Calculated properties

GGA-PBEsol run on Fe4Co (space group I4/m) finished: density of states within about 0.2 eV of the Fermi level = 0.728 states/eV per atom, spin polarisation near the Fermi level = 18.37 %, largest spin moment on one atom = 2.413 μB
LDA run on AgRu (11-20) surface (space group No. 187), 8.1 Å film finished: density of states within about 0.2 eV of the Fermi level = 1.026 states/eV per atom